Q: What does DFT (PBEsol) give for TaNbCN (P3m1, no. 156)?
A: The bulk modulus is 229 GPa.

Q: What does GFN1-xTB (tight binding) give for PbSi3C2Ge2 (P3m1, no. 156) (under an applied pressure of 2 GPa) (remark: doubtful: the k-mesh, or the interpolation on it, may be too coarse)?
A: The DOS near EF (about ±0.2 eV) is 0.205 states/eV per atom.